DFT results

Formula	System	Functional	Remark	Infrared intensity (per cell, field normal to the surface) [km/mol]
Si(111), with one H on each top Si atom	band of the Si-H stretch of SiH bonded to three Si (9 modes per cell), 1.2 nm² cell	DFT-PBEsol	not checked against measurements	100
amorphous SiO2 surface model (OH coverage = 4.1 nm⁻²)	band of the antisymmetric Si-O stretch of O bonded to C and Si (mixed with the skeletal bend at Si bonded to C and three O; one mode per cell) at the reacting site after the step O-H* + SiPh(OMe)3 → O-SiPh(OMe)2* + MeOH, 1.5 nm² cell	r²SCAN+rVV10	not checked against measurements; one small patch, and a learned potential made the glass; the product may have lower forms	30